Calculated properties

Crystal  Space group  Theory  Remark  Energy of mixing from Sn2Si4C3Ge3 and Pb2Si4C3Ge3 in the Cm structure [meV/atom]
SnPbSi4C3Ge3  No. 8  PBEsol+D3(BJ)  doubtful: it includes the strain energy of another functional's geometry  33.64